Simulation summary

Within HSE06, Y4N2S3 (C2/m) is found to have a lattice thermal conductivity in its best direction at 300 K by the Boltzmann equation in HSE06 of 13.37 W/(m K).
BaSnS3 (Pnma) was studied in r2SCAN's bands fitted to HSE06's (with spin-orbit coupling), where its band gap of the bands used, in HSE06 with spin-orbit coupling equals 1.72 eV.